DFT results

According to DFT-PBEsol, a neutral O vacancy (3-fold site) in a sheet of HAlO2 (32-atom cell) (remark: doubtful) has an electron affinity χ of 1.4 eV.